First-principles data

Al₅GaN₆ (P3m1, No. 156), neutral interstitial oxygen, 48-atom supercell
functional: DFT (PBEsol)
largest host-atom relaxation distance: 0.551 Å

Ru2Co5Ge2Si2 (P3m1)
functional: MACE-MPA-0 (machine-learned potential)
formation energy from the elements: -0.2 eV atom⁻¹

CdAs2 (I4122), Ga substituting for Cd, 1 in 8
functional: rVV10
remark: doubtful: it includes the strain energy of another functional's geometry
ΔE_sub: 0.1 eV

matlockite (PbFCl) (P4/nmm, No. 129), (100) surface plane, film 8.1 angstroms in thickness
functional: DFT (PBEsol)
valence band maximum below the vacuum level: 6.7 eV